Computed values

La2 Pt1 Se1 (P4/mmm, tetragonal) was studied in MACE-MPA-0 (machine-learned potential) (remark: without LO-TO splitting), where its maximum zone-center phonon frequency (no LO-TO splitting) equals 133 1/cm.
Au1 Pd1 Si2 Sr1 (F222, orthorhombic) was studied in r2SCAN, where its theoretical energy gap equals 0.00 eV.
Co8 Pd1 (I4/mmm, tetragonal) ((001) biaxial strain, ε = +3%) was studied in r2SCAN+rVV10, where its D(E) averaged from about 0.2 eV below to about 0.2 eV above E$_F$ equals 0.763 states/eV per atom, its degree of spin polarisation around E$_F$ equals -63.97 %, its maximum atom-resolved spin moment equals 2.000 μ_B, its E$_{strain}$ equals 11.61 meV atom⁻¹ and its mean in-plane normal stress in the tension-positive convention equals 5.070 GPa.
Within HSE06, In3Ga5P2As6 (R3m) (+1.6% biaxial strain in the (0001) plane) is found to have a theoretical E$_g$ (direct) of 0.580 eV, an E$_{strain}$ of 5.624 meV atom⁻¹ and a mean in-plane normal stress in the tension-positive convention of 2.256 GPa.